## bare a-InGaZnO₄, surface Ga atom (bonded to 4 O, and to F of the adsorbate; 0.9 Å below the adsorbate-free surface's top heavy atom) beside reacted XeF2 (split into Xe (on Zn) and 2 × F (on Ga)), coverage 0.86 × 10¹⁴ cm⁻²
r2SCAN ΔSCF on r2SCAN+rVV10 geometries results
remark: its lab check passed, but had no case like this; one small patch, and a learned potential made the glass; its calibration, in a metal, may not carry over; other products may be lower
core-level Ga 2p3/2 binding energy (from the vacuum level of the adsorbate-free surface, calibrated to one measured line): 1123.77 eV